Computed values

Formula; Symmetry; System; Method; Remark; Result
an extra Mo atom in amorphous TiSi2O6; -; charge +3, Fermi level at mid-gap, mean over cells' lowest sites; PBEsol on r²SCAN geometries; "not checked against measurements; a learned potential made the glass"; "solution energy (against bulk Mo) 1.91 eV; solution energy (against a free Mo atom) -5.21 eV"
α-Al2O3(0001) bearing 15.3 bridging OH per nm² (hydroxylated); -; "reaction O-H* + (O)2SiH(NMe2)* → (O)3SiH* + HNMe2 (later ligand exchange; following O-H* + SiH(NMe2)3 → O-SiH(NMe2)2* + HNMe2 and then O-H* + O-SiH(NMe2)2* → (O)2SiH(NMe2)* + HNMe2; the grafted Si is bonded to two O of the surface), cell area 1.37 nm²"; r²SCAN+rVV10; -; "zero-point correction to the activation barrier 0.00 eV; zero-point correction to the reaction energy (to the separated products) -0.04 eV"
dissociation of adsorbed OH into adsorbed H and O on Hf/N-terminated HfN(100); -; -; RPBE//rev-vdW-DF2; the barrier may be too low, as DFT didn't follow the whole path; activation barrier from the adsorbed reactant 1.52 eV
a Ga vacancy near the interface of SiO2 on GaN(1-100); -; 6.2 Å into the GaN from interface 2, at a site bonded to 4 N; HSE; "one site in one model; the defect moves or rebonds away from this site; this method missed its lab check"; isotropic N-14 hyperfine coupling of the atom with the most spin (charge state +2) 65.3 MHz
reaction Ir(EtCp)* + O* → Ir* + cyclo[C(CH2CH3)(O)CHCHCHCH]* on Ir(100); -; -; harmonic transition-state theory on rev-vdW-DF2; "this method missed its lab check on barriers; only an estimate, as no saddle converged"; "log10 of the forward rate constant in s⁻¹ (200 °C, per site at unit coverages) -16.2; log10 of the forward rate constant in s⁻¹ (300 °C, per site at unit coverages) -11.3; log10 of the forward rate constant in s⁻¹ (400 °C, per site at unit coverages) -7.8; log10 of the backward rate constant in s⁻¹ (300 °C, per site at unit coverages) -3.9"
a-InGaZnO (In:Ga:Zn = 3:2:1); -; In atom (bonded to 5 O at 2.08 to 2.18 Å), sample 6, generated by quenching, no defect introduced; r²SCAN; "such values missed their lab check, which had only other elements; a learned potential made the glass"; "quadrupole coupling C_Q of ¹¹⁵In -94 MHz; field-gradient asymmetry η 0.70"
HfC; Fm-3m; vacancy-mediated Sn diffusion, substituting for Hf, as a complex with a vacant Hf site; optB86b-vdW on r²SCAN geometries; "the same calculation in r2SCAN missed its lab check; a lower resting form isn't counted; a lower path may be missing"; activation energy of diffusion at a fixed vacancy concentration 3.88 eV
near-interface H interstitial at Al2O3 on In0.5Ga0.5As(110); -; 0.1 Å into the In0.5Ga0.5As from interface 2, the lower (110) face of In0.5Ga0.5As against Al2O3, bonded to 1 As at charge +1, bonded to 1 Ga at charge -1; HISS; "one site in one model; a metastable level in HSE06; the same calculation in HSE06 missed its lab check"; transition level above valence band of In0.5Ga0.5As (0/-1) 0.27 eV
GaN; -; complex formed by the N vacancy and N-site P (V_N–P_N), total magnetic moment 0 μB for q = +1 and 1 μB for q = 0, metastable configuration at q = +1; DD-r²SCAN; "from an extrapolated curve; such barriers missed their lab check, and real ones can be far lower"; classical capture barrier from the configuration-coordinate curves (electron capture at charge +1) 0.00 eV
wurtzite AlN; P63mc; Li on Al's site next to a vacancy of N, charge -2, spin 1/2, about Cs symmetry, nucleus: Al with 3 N at 1.90 to 1.92 Å, with the most spin; PBEsol on HSE06 geometries; the isotropic part lacks core polarization; "isotropic ²⁷Al hyperfine coupling a 413 MHz; axial ²⁷Al hyperfine coupling b (A∥ = a + 2b) 22.0 MHz"
CH2CHCH2 adsorbed on Si-terminated PtSi(011) (axes b < a < c) precovered with 15.8 Si per nm²; -; 1.58 nm² cell; RPBE//rev-vdW-DF2; "the same calculation in rev-vdW-DF2 missed its lab check on clean surfaces; the surface itself rearranges; the search may have missed a lower arrangement of the layer"; "formation energy (against CH4(g) and H2(g)) 2.89 eV; change in adsorption energy from the clean surface (positive if weaker) 0.21 eV"
amorphous sp²-BN; -; reaction B-N + HCl → B-Cl + H-N of one molecule with one B-N bond, local geometry of one bond selected for a low transition state: length 1.45 Å, B–N–B angles involving it 112° and 115°, 3 N nearest neighbours at the attacked B, 3 B at the leaving N; PBE0-D3(BJ) on r²SCAN+rVV10 geometries; "not checked against measurements; the glass is a bond-switching model"; energy of the molecule beside the bond before it reacts (relative to the free gas and the empty glass) -0.41 eV
reaction Ti(CH3)2Cp2(g) + 17 AlH(CH3)2(g) → Al3Ti(s) + 2 AlCp(g) + 12 Al(CH3)3(g) + 17/2 H2(g); -; -; r²SCAN+rVV10//rev-vdW-DF2; this method missed its lab check, putting depositions too far uphill; "electronic reaction energy -6.14 eV; reaction free energy with each gas at 1 bar (200 °C) -7.23 eV; reaction free energy with each gas at 1 bar (300 °C) -7.51 eV; reaction free energy with each gas at 1 bar (400 °C) -7.78 eV"
baddeleyite-type HfO2; -; complex formed by Hf-site Y and Hf-site Ta (Y_Hf–Ta_Hf), charge 0, atom: Y with 7 O at 2.16 to 2.33 Å, part of the defect; r²SCAN ΔSCF; such values missed their lab check, which had only other elements; "core-level Y 3d binding-energy shift (relative to Y on Hf's site at charge -1) 0.30 eV; initial-state part of the Y 3d shift (relative to Y on Hf's site at charge -1) 0.31 eV; final-state (screening) part of the Y 3d shift (relative to Y on Hf's site at charge -1) -0.01 eV"
bare buckled-dimer Ge(100)-p(2×2) + Cl (9.4 nm⁻²); -; recoil ejection of GeCl3 from the surface, GeCl3 recoiling as a unit along the outward normal, bound to the surface by 1 Ge–Ge bond, its Ge initially 1.39 Å below the uppermost atom, 1.28 nm² supercell at 0 K; r²SCAN molecular dynamics; not checked against measurements; "outward kinetic energy left to the GeCl3 once it has escaped (estimated after a recoil of 2.931 eV) 0.25 eV; outward kinetic energy left to the GeCl3 once it has escaped (estimated after a recoil of 3.309 eV) 0.60 eV"
amorphous Ga-Zn oxide (Ga:Zn = 2:1); -; "Zn atom (bonded to 4 O; 3.52 Å from the defect) at an O vacancy (charge +2; the missing O was bonded to 2 Ga and 1 Zn; nearest metals Zn at 2.2 Å, Ga at 2.7 Å, Ga at 3.3 Å, Ga at 3.5 Å and Zn at 3.5 Å)"; r²SCAN; "not checked against measurements; a learned potential made the glass; without the cell's charged background, about 0.2 eV higher per unit of positive charge; with the core hole its sign may differ"; "initial-state Zn 1s binding-energy shift (relative to its element's mean in the defect-free film) -0.26 eV; initial-state Zn 1s binding-energy shift (relative to the same atom without the defect) 0.12 eV"
reaction S(O)2(OH)(OOH) + GeH(OH)(GeH3)2 → H2SO4 + GeH(OH)(GeH3)(OGeH3) in aqueous solution; -; 1 M undissociated species in pure water, implicit solvent only; LC-ωPBE-D3(BJ)/SMD//B3LYP-D4; checked against only a few measurements; Gibbs energy of reaction at 25 °C -392.0 kJ/mol
α-quartz SiO2; -; Si-site Tc (Tc_Si), charge 0, spin 1/2, about C2 symmetry, nucleus: O with 2 Si at 1.61 Å, 3.95 Å from the atom with the most spin, mean of 2 alike; r²SCAN on HSE06 geometries; the ground state is unsure; "quadrupole coupling eQVzz/h of ¹⁷O -5.13 MHz; net spin on the atom (in its Voronoi cell) 0.002 electrons"
a single Mg adatom at a close-packed step of Rh(100); -; -; RPBE; the same calculation in r2SCAN+rVV10 missed its lab check on metal adatoms; adsorption energy at the step's foot, from the free atom (negative if bound) -2.889 eV
elementary step (CH3)2NNH2* → N(CH3)2* + NH2* over Ru(0001) in the presence of 9.8 preadsorbed NH species per nm²; -; supercell area of 1.02 nm²; harmonic transition-state theory on r²SCAN+rVV10//rev-vdW-DF2; "the same calculation in rev-vdW-DF2 missed its lab check on clean surfaces' barriers; the layer rearranges into a higher form than its reference, and a lower one may exist; any barrier to entering the layer is left out; may be too fast, as any rise to the separated fragments isn't counted"; log10 of the reaction probability per collision from the gas (300 °C, if the layer doesn't block it) -4.4
surface decomposition of CH3O* to CH3* + O* on the Al termination of NiAl(100); -; -; harmonic transition-state theory on r²SCAN+rVV10//rev-vdW-DF2; the same calculation in rev-vdW-DF2 missed its lab check on barriers; "log10 of the forward rate constant in s⁻¹ (200 °C) -1.6; log10 of the forward rate constant in s⁻¹ (300 °C) 1.2; log10 of the forward rate constant in s⁻¹ (400 °C) 3.1; log10 of the backward rate constant in s⁻¹ (300 °C, per site at unit coverages) -11.3"
sinoite (Si2N2O); -; Si-site Cr (Cr_Si), charge +1, spin 1/2, about C1 symmetry, nucleus: O with 1 Si at 1.65 Å and 1 Cr at 1.70 Å, 1.7 Å from the atom with the most spin; HSE; -; "isotropic ¹⁷O hyperfine coupling a 3.11 MHz; axial ¹⁷O hyperfine coupling b (A∥ = a + 2b) -6.13 MHz; quadrupole coupling eQVzz/h of ¹⁷O -4.07 MHz; field-gradient asymmetry η 0.37; net spin on the atom (in its Voronoi cell) 0.012 electrons; net s spin on the atom (in its PAW sphere) -0.001 electrons"
interstitial O near the interface of amorphous HfO2 on amorphous In2O3; -; 6.9 Å into the amorphous In2O3 from interface 1, bonded to 2 O at charge +2, bonded to 4 In at charge -2; TASK; "one site in one model; the glass itself may hold the carrier; its depth differs with its charge; the same calculation in HSE06 missed its lab check"; "transition level above valence band of amorphous In2O3 (+2/0) 0.66 eV; transition level above valence band of amorphous In2O3 (0/-2) 0.76 eV"
a-InGaZnO (In:Ga:Zn = 1:4:1); -; "O atom (bonded to 2 In and 1 Ga; 2.75 Å from the defect) at an O vacancy (charge 0; the missing O was bonded to 3 Ga; nearest metals Ga at 1.2 Å, Ga at 1.7 Å, Ga at 3.0 Å, Zn at 3.1 Å and Ga at 3.5 Å)"; HSE06 on r²SCAN geometries; "such values missed their lab check; a learned potential made the glass"; quadrupole coupling C_Q of ¹⁷O 5.84 MHz